| Formula | Symmetry | System | Method | Result |
|---|---|---|---|---|
| TaPt(101) surface | #123 | d_slab = 18.4 Å | HSE12s | density of states within about 0.2 eV of the Fermi level 0.577 states/eV per atom |
| TaRh4Al5 | P4/mmm | - | SG4 | density of states within about 0.2 eV of the Fermi level 0.317 states/eV per atom |
| Fe7Ir(100) surface | #139 | d_slab = 6.0 Å | PBEsol | density of states within about 0.2 eV of the Fermi level 1.165 states/eV per atom; largest spin moment on one atom 2.741 μB |
| Ba2In3Bi2(100) surface | #12 | d_slab = 17.3 Å | r2SCAN | density of states within about 0.2 eV of the Fermi level 0.454 states/eV per atom |